Simulation summary

compound & system & functional & remark & charge state stable throughout the band gap of Si$_{0.5}$Ge$_{0.5}$ [e] \\
\hline
O interstitial at the SiO$_{2}$/Si$_{0.5}$Ge$_{0.5}$(001) interface (Si$_{0.5}$Ge$_{0.5}$ strained to Si) & on the a-SiO$_{2}$ side, 2.4 Å from interface 1, bonds to Si: 2 at charge 0, 2 at charge -2 & HSE06 & one site in one model; shallow levels aren't counted; includes a wider rearrangement of the stack; its depth differs with its charge & -2 \\
a Si dangling bond (backed by one Ge, one O and one Si) with added SH near the interface of HfO2/SiO2 on Si0.5Ge0.5(001) strained to Si & 0.6 Å into the Si0.5Ge0.5 from interface 1, the upper (001) face of Si0.5Ge0.5 against SiO2 & r2SCAN & one site in one model; shallow levels aren't counted; a lower structure may be missing & 0.00 \\
Ge on Si's site near the interface of pseudomorphic Si0.5Ge0.5 on Si(001) & 2.0 Å into the Si from interface 1, at a site bonded to 4 Si & r2SCAN & one site in one model; shallow levels aren't counted & 0.00 \\